Simulation summary

Calculations on Fe9PtPd2 in P-3m1 with r²SCAN (remark: doubtful: it includes the strain energy of another functional's geometry) yield a formation energy of -0.02 eV per atom. Calculations on HgBaKSb in No. 216 with PBEsol yield a lowest optical phonon at the zone centre (negative if imaginary) of 44.15 cm⁻¹. Calculations on ordered ZnSe₀.₅Te₀.₅ in No. 122 with PBEsol yield an electron effective mass of 0.09 electron masses. With LDA, we obtain for a neutral Ga vacancy defect (site 2 of 2) in Al₃Ga₂InP₆ in No. 156 (supercell of 48 atoms) (remark: doubtful: the moment doesn't fit the electron count, so bands are partly filled on this k-mesh) a computed widest gap near the Fermi level of 0.826 eV and a computed gap between filled and empty levels of 0.000 eV. With WC, we obtain for a thin (100)-oriented layer of V₅TaC₄ (≈12-Å-thick layer with the outermost V substituted by W, indices in the ordered crystal's lattice basis) a work function of 4.51 eV. Calculations on a neutral O vacancy (next to 1 Mo, 1 Nb and 1 V) in VMo2NbO8 in Cmmm (24-atom cell) with PBEsol (remark: not the ground state) yield a density of states within about 0.4 eV of the Fermi level of 0.450 states/eV per atom, a spin polarisation near the Fermi level of 1.91 %, a net spin moment of the cell of 3.418 μB and a largest spin moment on one atom of 1.149 μB. Calculations on the (110) surface of Ba8ZnGa2 in C2/m (16.4 Å film) with PBEsol yield a density of states within about 0.2 eV of the Fermi level of 1.076 states/eV per atom. Calculations on the rubidium difluoroiodate (100) surface in No. 29 (8.4 Å slab) with HSE06 yield an electron affinity of 1.54 eV. Calculations on a neutral C vacancy defect (next to 2 Ta and 4 Ti) in ordered TiTa₀.₅Nb₀.₅C₂ in No. 47 (32 atoms per supercell, pure elements as reference) with r²SCAN yield a formation energy of 0.98 eV. With rev-vdW-DF2, we obtain for a 2D sheet of NbHf₂Te₂ in No. 139 (2-layer slab) (remark: doubtful) a cleavage energy of 0.47 J/m². Calculations on the NiTaSi (112̄0) surface in No. 166 (5.8 Å slab) with HSE06 yield a work function of 4.29 eV. With r²SCAN, we obtain for the CuAg₉ (101) surface in No. 83 (13.5 Å slab) a mean distance to the nearest neighbour of 2.787 Å, a distance between the film's outermost nuclei of 12.77 Å and a shortest distance between two atoms of 2.710 Å. With PBEsol, we obtain for the AuRhLa₃ (110) surface in No. 63 (11.7 Å slab) a surface energy of 0.96 J/m². With SevenNet-0+D3(BJ) (machine-learned potential), we obtain for the ordered Sr₀.₅Ca₀.₅O₂ (010) surface in No. 12 (9.5 Å slab) a surface energy of 0.73 J/m². Calculations on Zn substituting for Ga in La2Ni2Ga in C2/c (1 in 6) with HSE06 yield a density of states within about 0.4 eV of the Fermi level of 0.523 states/eV per atom. With HISS, we obtain for ordered Sn₂CdTe₂.₅S₀.₅ in No. 65 a density of states within about 0.4 eV of the Fermi level of 0.088 states/eV per atom. Calculations on MnLiCs₂H₆ in No. 147 with PBEsol+DMFT yield a largest lasting moment of a d shell in the paramagnet of 2.245 μB and a largest instantaneous moment of a d shell of 2.521 μB. Calculations on a thin (110)-oriented layer of GaZn₂Y₃ (t ≈ 8 Å, outermost Ga atoms replaced with In) with HSEsol yield a density of states within about 0.2 eV of the Fermi level of 0.603 states/eV per atom. Calculations on CoFe₃B₄ in No. 8 with r²SCAN (remark: doubtful: it relaxed to a cell whose proportions differ from the given one's by over 8%) yield an energy of mixing from FeB and CoB in the Cmcm structure of 20.67 meV/atom, a Poisson's ratio (Hill average) of 0.244, a longitudinal speed of sound in a polycrystal of 8.305 km/s, a transverse speed of sound in a polycrystal of 4.832 km/s and an elastic Debye temperature of 798.7 K. With SevenNet-0 (machine-learned potential), we obtain for the barium monosilicide (010) surface in No. 62 (6.1 Å slab) a surface energy of 0.37 J/m². With LC-ωPBE, we obtain for a substitutional Si impurity at the Ge site in ZnGePAs in No. 24 (1/8 substitution) a computed widest gap near the Fermi level of 5.950 eV and a computed gap between filled and empty levels of 5.950 eV. Calculations on SnTl₂HgI₄ in No. 12 with HSE06 yield a formation energy of -0.62 eV per atom. Calculations on BiSb₇O₄S₈ in No. 107 with r2SCAN+D3(BJ) yield a density of 5.762 g/cm³, a mean distance to the nearest neighbour of 2.403 Å, a lattice constant a of 5.438 Å, a lattice constant c of 26.93 Å, a mean distance from Bi to its 4 nearest neighbours of 2.439 Å and a mean distance from Sb to its 4 nearest neighbours of 2.470 Å. With r²SCAN, we obtain for a neutral Cd vacancy defect in ordered Cd₀.₂₅Zn₀.₇₅S₀.₇₅Se₀.₂₅ in No. 156 (supercell of 32 atoms) a mean outward shift of the defect site's first shell of neighbours of -0.165 Å and a largest shift of a host atom of 0.212 Å.